DFT results

| compound | case | theory | remark | ΔE of the conversion reaction [eV] |
|---|---|---|---|---|
| unpassivated MgO(100) surface | reaction Mg* + SiCl4(g) → [1 Si in Mg's place, with 2 Cl adsorbed]* + MgCl2(g) at a top Mg atom (originally bonded to 5 O), lateral cell area of 1.41 nm² | RPBE//r2SCAN+rVV10 | not checked against measurements | -0.05 |